Calculated properties

Within r²SCAN+rVV10, the reaction [C2H3O2]* + MoO2Cl2 → Cl* + [C2H3O2]MoO2Cl at a full inhibitor layer of acetic acid (bound by AcOH + OH* → C2H3O2* + H2O; 0.7 per nm²) on methylated amorphous SiO₂ as a model for SiOCH, with 2.8 Si–CH₃ nm⁻² and 1.4 OH nm⁻² (A = 1.45 nm² per cell) (remark: an unconfirmed saddle; one patch of a glass that a learned potential made; the slab may have a lower form) is found to have a Bader charge of the reacting Si atom at the transition state of 3.28 e, a Bader charge of the reacting O atom at the transition state of -1.22 e, a Bader charge of the reacting Mo atom at the transition state of 2.56 e and a Bader charge of the reacting Cl atom at the transition state of -0.74 e.